Simulation summary

Compound  Space group  Case  Functional  Remark  Result
silicon  -  Au at a substitutional site adjacent to interstitial H, lowest-energy configuration for each charge state  r²SCAN  -  relaxation volume for q = -1, EF at the VBM 5.0 Å3; V_rel (q = -1, EF = CBM) 7.8 Å3; (dE_f/dε_∥)_min over orientations, (001) biaxial strain, tension positive, q = -1, EF = E_VBM -66 meV/%; largest (most positive) strain derivative of the formation energy among defect orientations, (001) biaxial tension, charge state -1, Fermi level at the valence band maximum -24 meV/%; dE_f/dε for uniaxial stress ∥ [110] (ε > 0 in tension, q = -1, EF = E_VBM, min. over orientations) -79 meV/%; formation energy change per unit tensile strain under [110] uniaxial stress, highest value over orientations, q = -1, EF at the valence band maximum 17 meV/%
zircon-type hafnium silicate  -  P incorporated on the Si sublattice adjacent to Y incorporated on the Hf sublattice, lowest-energy configuration for each charge state  r²SCAN  not checked against measurements  relaxation volume for q = -2, EF at the VBM 14.3 Å3; V_rel (q = -2, EF = CBM) 6.3 Å3; dΔE_f/dε for (001) in-plane biaxial strain (positive in tension), q = -2, εF = 0 at the VBM -199 meV/%; dE_f/dε for uniaxial stress ∥ [100] (ε > 0 in tension, q = -2, EF = E_VBM, min. over orientations) -97 meV/%; formation energy change per unit tensile strain under [100] uniaxial stress, highest value over orientations, q = -2, EF at the valence band maximum -91 meV/%
sinoite (disilicon dinitride oxide)  -  interstitial Co, at the global minimum of its migration energy profile  r²SCAN  a rival form or path lies close; not checked against measurements  relaxation volume for q = +1, EF at the VBM -6.8 Å3; V_rel (q = +1, EF = CBM) 3.8 Å3
β-silicon nitride  -  Al incorporated on the Si sublattice adjacent to C incorporated on the N sublattice, lowest-energy configuration for each charge state  HSE  the pair may not be bound; not checked against measurements  relaxation volume for q = -1, EF at the VBM 8.4 Å3; V_rel (q = -1, EF = CBM) 6.2 Å3
HfO2  Pca21  Sc on Hf's site next to a vacancy of O, in its lowest form at each charge  HSE  not checked against measurements  relaxation volume for q = -1, EF at the VBM -1.5 Å3; V_rel (q = -1, EF = CBM) -2.9 Å3; dΔE_f/dε for (001) in-plane biaxial strain (positive in tension), q = -1, εF = 0 at the VBM 14 meV/%; first derivative of the defect formation energy with respect to tensile strain, [100] uniaxial stress, q = -1, Fermi level pinned at the top of the valence band 28 meV/%
gallium nitride  -  Be incorporated on the Ga sublattice adjacent to Fe incorporated on the Ga sublattice, lowest-energy configuration for each charge state  r²SCAN  not checked against measurements  relaxation volume in charge state 0 -5.8 Å3; dE_f/dε for biaxial strain in the (001) plane, tension positive, q = 0 81 meV/%; rate of change of the formation energy with uniaxial-stress tensile strain along [100], q = 0, lowest value over orientations 25 meV/%; strain derivative of the defect formation energy for uniaxial stress along [100] (tensile strain positive), charge state 0, maximum over defect orientations 32 meV/%
c-boron nitride  -  Si incorporated on the B sublattice adjacent to the B vacancy, lowest-energy configuration for each charge state  HSE  not checked against measurements  relaxation volume for q = -2, EF at the VBM 9.1 Å3; V_rel (q = -2, EF = CBM) 8.0 Å3; (dE_f/dε_∥)_min over orientations, (001) biaxial strain, tension positive, q = -2, EF = E_VBM -382 meV/%; largest (most positive) strain derivative of the formation energy among defect orientations, (001) biaxial tension, charge state -2, Fermi level at the valence band maximum -307 meV/%; dE_f/dε for uniaxial stress ∥ [110] (ε > 0 in tension, q = -2, EF = E_VBM, min. over orientations) -215 meV/%; formation energy change per unit tensile strain under [110] uniaxial stress, highest value over orientations, q = -2, EF at the valence band maximum -125 meV/%
α-Al2O3  R-3c  Zn on Al's site next to a vacancy of Al, in its lowest form at each charge  DD-r²SCAN  the spin is unsure; not checked against measurements  relaxation volume for q = -1, EF at the VBM 9.0 Å3; V_rel (q = -1, EF = CBM) 0.9 Å3
indium phosphide  -  interstitial N, at the global minimum of its migration energy profile  r²SCAN  a rival form or path lies close; this method missed its lab check  relaxation volume for q = +1, EF at the VBM 15.5 Å3; V_rel (q = +1, EF = CBM) 29.2 Å3
rhombohedral perovskite lanthanum aluminate  -  Sr incorporated on the La sublattice adjacent to interstitial H, lowest-energy configuration for each charge state  DD-r²SCAN  rough, as the host's stress is far from linear; depends on the cell's size; not checked against measurements  relaxation volume in charge state 0 2.9 Å3; dE_f/dε for biaxial strain in the (001) plane, tension positive, q = 0 53 meV/%; rate of change of the formation energy with uniaxial-stress tensile strain along [100], q = 0, lowest value over orientations 6 meV/%; strain derivative of the defect formation energy for uniaxial stress along [100] (tensile strain positive), charge state 0, maximum over defect orientations 18 meV/%
pentatitanium trisilicide  P63/mcm, hexagonal  Br diffusing interstitially, highest-lying saddle-point configuration for bromine migration in the [001] direction, 3-fold coordinated by titanium  r²SCAN  rough, from a coarse k-mesh  relaxation volume 22.3 Å3
titanium disilicide  Cmcm, orthorhombic  bound Br–vacancy pair, with the vacancy on the Si site,, lowest-energy Si site, Br coordinated by 4 Ti and 8 Si  r²SCAN  rough, from a coarse k-mesh  relaxation volume 11.8 Å3